Calculated properties

r2SCAN+rVV10 run on tetragonal MoCoNi₂ (space group I4/mmm) finished: density of states within about 0.4 eV of the Fermi level = 1.067 states/eV per atom